DFT results

[DFT (r2SCAN)] orthorhombic AlCrGe (space group Fdd2, No. 43): plasma frequency = 2.76 eV, root-mean-square Fermi velocity = 3.38 ×10⁵ m/s, product of electrical resistivity ρ and carrier mean free path λ = 23.0 ×10⁻¹⁶ Ω m², minimum plasma energy ħω_p = 2.51 eV, maximum plasma energy ħω_p = 3.09 eV, ρλ product along the best axis = 18.2 ×10⁻¹⁶ Ω m²
[DFT (r2SCAN)] orthorhombic AlFe₃V₂ (space group Cmmm, No. 65): plasma frequency = 2.82 eV, root-mean-square Fermi velocity = 2.40 ×10⁵ m/s, product of electrical resistivity ρ and carrier mean free path λ = 16.3 ×10⁻¹⁶ Ω m², minimum plasma energy ħω_p = 2.41 eV, maximum plasma energy ħω_p = 3.29 eV, ρλ product along the best axis = 13.4 ×10⁻¹⁶ Ω m²
[DFT (r2SCAN)] hexagonal Sn₂RuZr₆ (space group P6̄2m, No. 189): plasma frequency = 3.64 eV, root-mean-square Fermi velocity = 3.12 ×10⁵ m/s, product of electrical resistivity ρ and carrier mean free path λ = 12.8 ×10⁻¹⁶ Ω m², minimum plasma energy ħω_p = 2.29 eV, maximum plasma energy ħω_p = 5.41 eV, ρλ product along the best axis = 6.38 ×10⁻¹⁶ Ω m²
[DFT (r2SCAN)] monoclinic Ir₂Rh₆Cr (space group C2/m, No. 12): plasma frequency = 4.12 eV, root-mean-square Fermi velocity = 2.87 ×10⁵ m/s, product of electrical resistivity ρ and carrier mean free path λ = 9.12 ×10⁻¹⁶ Ω m², minimum plasma energy ħω_p = 3.85 eV, maximum plasma energy ħω_p = 4.38 eV, ρλ product along the best axis = 8.19 ×10⁻¹⁶ Ω m²
[DFT (r2SCAN)] hexagonal Mn₂Gd₃C₆ (space group P6₃/m, No. 176): plasma frequency = 2.30 eV, root-mean-square Fermi velocity = 3.52 ×10⁵ m/s, product of electrical resistivity ρ and carrier mean free path λ = 35.2 ×10⁻¹⁶ Ω m², minimum plasma energy ħω_p = 1.86 eV, maximum plasma energy ħω_p = 2.49 eV, ρλ product along the best axis = 30.5 ×10⁻¹⁶ Ω m²
[DFT (r2SCAN)] trigonal AuNi₂Te₃ (space group P3̄m1, No. 164): plasma frequency = 3.07 eV, root-mean-square Fermi velocity = 4.76 ×10⁵ m/s, product of electrical resistivity ρ and carrier mean free path λ = 26.3 ×10⁻¹⁶ Ω m², minimum plasma energy ħω_p = 2.67 eV, maximum plasma energy ħω_p = 3.24 eV, ρλ product along the best axis = 24.0 ×10⁻¹⁶ Ω m²
[r2SCAN+rVV10] orthorhombic Ba₂SbS₃ (space group Immm, No. 71): plasma frequency = 2.78 eV, root-mean-square Fermi velocity = 6.77 ×10⁵ m/s, product of electrical resistivity ρ and carrier mean free path λ = 45.1 ×10⁻¹⁶ Ω m², minimum plasma energy ħω_p = 0.23 eV, maximum plasma energy ħω_p = 3.43 eV, ρλ product along the best axis = 28.2 ×10⁻¹⁶ Ω m²
[DFT (r2SCAN)] tetragonal Co₄LaGe₆ (space group I4̄2m, No. 121): plasma frequency = 2.48 eV, root-mean-square Fermi velocity = 2.93 ×10⁵ m/s, product of electrical resistivity ρ and carrier mean free path λ = 25.5 ×10⁻¹⁶ Ω m², minimum plasma energy ħω_p = 1.26 eV, maximum plasma energy ħω_p = 2.91 eV, ρλ product along the best axis = 19.0 ×10⁻¹⁶ Ω m²
[DFT (r2SCAN)] tetragonal RuFeZr₂ (space group P4/mmm, No. 123): plasma frequency = 3.83 eV, root-mean-square Fermi velocity = 5.27 ×10⁵ m/s, product of electrical resistivity ρ and carrier mean free path λ = 19.1 ×10⁻¹⁶ Ω m², minimum plasma energy ħω_p = 3.30 eV, maximum plasma energy ħω_p = 4.07 eV, ρλ product along the best axis = 16.5 ×10⁻¹⁶ Ω m²
[DFT (r2SCAN)] Sr2MgAu4Zn3 (space group P-4m2): plasma frequency = 5.12 eV, root-mean-square Fermi velocity = 7.22 ×10⁵ m/s, product of electrical resistivity ρ and carrier mean free path λ = 14.6 ×10⁻¹⁶ Ω m², minimum plasma energy ħω_p = 4.38 eV, maximum plasma energy ħω_p = 5.45 eV, ρλ product along the best axis = 12.6 ×10⁻¹⁶ Ω m²
[r2SCAN+rVV10] orthorhombic SnTiTe₃ (space group Pnma, No. 62): plasma frequency = 0.45 eV, root-mean-square Fermi velocity = 1.66 ×10⁵ m/s, product of electrical resistivity ρ and carrier mean free path λ = 438 ×10⁻¹⁶ Ω m², minimum plasma energy ħω_p = 0.22 eV, maximum plasma energy ħω_p = 0.61 eV, ρλ product along the best axis = 265 ×10⁻¹⁶ Ω m²
[r2SCAN+U] orthorhombic W₃O₈ (space group Cmmm, No. 65): plasma frequency = 3.12 eV, root-mean-square Fermi velocity = 7.83 ×10⁵ m/s, product of electrical resistivity ρ and carrier mean free path λ = 40.8 ×10⁻¹⁶ Ω m², minimum plasma energy ħω_p = 1.11 eV, maximum plasma energy ħω_p = 5.15 eV, ρλ product along the best axis = 15.4 ×10⁻¹⁶ Ω m²